Simulation summary

DFT (PBEsol) run on Ti-Ta-Mo-Ru compound TiTaMoRu (P4mm) finished: DOS within ~0.2 eV of E_F = 0.721 states/eV per atom, avg. Fermi velocity v_F = 4.115 10⁵ m/s, G_VRH = 89.00 GPa, Hill-averaged Young's modulus = 236.8 GPa, stiffness matrix element C11 = 377.4 GPa, stiffness matrix element C12 = 177.7 GPa
BEEF-vdW run on Pt-Cu-Ni compound Pt2Cu5Ni (I4/mmm), (100) biaxial strain, ε = -1% finished: elastic strain energy = 2.104 meV per atom, ⟨σ_∥⟩ (tension positive) = -2.480 GPa
PET-OMat-S (machine-learned potential) run on La-Sc-Al compound LaScAl2 (P4/mmm) finished: average volume per atom = 23.2 A^3/atom
hybrid DFT (HSE06) run on lithium aluminum sulfide LiAlS2 (I-42d) finished: calculated energy gap = 4.61 eV
PET-OMat-S (machine-learned potential) run on Nb5C2N3 (P-6m2) (remark: without LO-TO splitting) finished: highest-frequency Γ mode without LO–TO splitting = 657 cm⁻¹
DFT (PBEsol) run on scandium indium aluminum nitride ScInAl2N4 (R3m) finished: ΔH_f = -1.06 eV atom⁻¹
DFT (r2SCAN) run on yttrium iron zinc carbide Y2FeZnC (P4/mmm), ε = +3.6% along [110], all other strain components zero finished: minimum optical phonon frequency ω_min at the Γ point (imaginary modes negative) = 49.95 cm⁻¹
rVV10 run on Pb4AtI7 (Cm) finished: CBM effective mass = 0.29 m₀
WC run on Hf2SiGe (Pmn2_1) finished: DOS within ~0.4 eV of E_F = 0.258 states/eV per atom
HISS run on beryllium selenide BeSe (P4/nmm), +1% [100] uniaxial strain finished: calculated lowest direct bandgap = 3.892 eV; vs expt.: unstrained BeSe (zincblende, F-43m): smallest direct gap 5.5 eV (direct gap at zone centre)
rVV10 run on barium strontium iodide BaSr2I6 (R-3m) finished: hole eff. mass (directional harmonic avg.) = 0.666 m₀, G_VRH = 5.98 GPa, Hill-averaged Young's modulus = 15.74 GPa, stiffness matrix element C11 = 23.81 GPa, stiffness matrix element C12 = 9.90 GPa
SOGGA run on InAl2NAs2 (Imm2), -0.75% biaxial strain in the (100) plane (remark: doubtful: the gap is so narrow that the bands may be crossed or inverted) finished: calculated lowest direct bandgap = 0.139 eV
vdW-DF-cx run on Mo-Cu compound MoCu3 (Pmm2) (remark: doubtful: it includes the strain energy of another functional's geometry) finished: ΔH_f = 0.27 eV atom⁻¹
DFT (r2SCAN) run on scandium indium gallium nitride Sc2In2GaN5 (C2/m) finished: minimum optical phonon frequency ω_min at the Γ point (imaginary modes negative) = 112.2 cm⁻¹
PET-OMat-S (machine-learned potential) run on Ta-Ti-Mo compound TaTi3Mo4 (Pmmm) finished: ΔH_f = -0.07 eV atom⁻¹
r2SCAN+D3(BJ) run on hafnium tin oxide HfSnO4 (C2/m) finished: O-site bond length averaged over the 3 nearest neighbours = 2.095 Å
HSEsol run on Ba3Mg3SbAs2H3 (R3) finished: average volume per atom = 22.6 A^3/atom
DFT (PBEsol) run on SrPbHf2S5O (Imm2) finished: ρ = 6.420 g cm⁻³, mean distance to the closest neighbouring atom = 2.431 Å, lattice parameter a = 6.962 Å, lattice constant b = 8.809 Å, c-axis lattice parameter = 6.985 Å, mean bond length at the O site for 2-fold coordination = 2.016 Å
HISS+SOC run on Ca-Rh-Cu compound CaRhCu4 (F-43m) finished: calculated energy gap = 0.00 eV
PBEsol on HSE06 bands + SOC run on potassium zinc phosphide KZnP (P-6m2) finished: orientation-averaged electron mobility at 300 K = 244.9 cm²/(V s), 300 K electron mobility parallel to the basal plane = 287.5 cm²/(V s), electron mobility along the c axis at 300 K = 159.8 cm²/(V s), direction-averaged hole drift mobility at 300 K = 51.84 cm²/(V s), hole drift mobility μ_p (⊥ c, T = 300 K) = 75.57 cm²/(V s), μ_h along c at 300 K = 4.366 cm²/(V s)
hybrid DFT (HSE06) run on molybdenum carbide MoC (Cmcm) (remark: without LO-TO splitting) finished: highest-frequency Γ mode without LO–TO splitting = 564 cm⁻¹
PET-OMat-S (machine-learned potential) run on Nb-Ir-Co-Al compound NbIrCoAl (F-43m) finished: aggregate compressional wave velocity V_P = 5.381 km s⁻¹, transverse elastic wave velocity in the polycrystal = 2.640 km s⁻¹, θ_D^el = 361.0 K
SG4 run on Ag2HgGeTe4 (I-4), (001) biaxial strain, ε = -0.75% finished: elastic strain energy = 0.420 meV per atom, ⟨σ_∥⟩ (tension positive) = -0.285 GPa
hybrid DFT (HSE06) run on Zr6CN5 (P-31m), lattice fixed to that of Nb6CN5 finished: calculated energy gap = 0.00 eV
DFT (PBEsol) run on Cu-Ni compound Cu5Ni (P4/mmm) finished: ΔH_f = 0.01 eV atom⁻¹
DFT (PBEsol) run on HfPt5Al4 (P4/mmm) (remark: without LO-TO splitting) finished: highest-frequency Γ mode without LO–TO splitting = 356 cm⁻¹
r2SCAN+rVV10 run on PdGeS4 (P2/m) (remark: without LO-TO splitting) finished: highest-frequency Γ mode without LO–TO splitting = 362 cm⁻¹
rVV10 run on PbGe2SeTe2 (P3m1) finished: stiffness matrix element C13 = 22.34 GPa, stiffness matrix element C33 = 39.05 GPa, stiffness matrix element C44 = 18.96 GPa, ν_VRH = 0.265
HISS run on iron zinc silicide Fe6ZnSi (P4/mmm) (remark: doubtful: the run may have ended in a false, metastable or unconverged electronic or spin state) finished: minimum optical phonon frequency ω_min at the Γ point (imaginary modes negative) = -352.5 cm⁻¹
r2SCAN-L run on HfZrMo3Cr (R3m) finished: DOS within ~0.4 eV of E_F = 0.673 states/eV per atom
hybrid DFT (HSE06) run on C4SiGe3 (R3m) finished: calculated energy gap = 0.00 eV
rev-vdW-DF2 run on Pb4CdTe5 (Immm) (remark: doubtful: the gap is so narrow that the bands may be crossed or inverted) finished: calculated lowest direct bandgap = 0.864 eV